Calculated properties

| compound | symmetry | case | functional | result |
|---|---|---|---|---|
| AsIn2O8V | Pmma | - | DFT-r2SCAN | net magnetic moment μ 0.00 μB per atom |
| CsRbSi2Te4 | Fmm2 | start: r²SCAN | GW (G0W0 from r²SCAN) | calculated energy band gap 3.19 eV |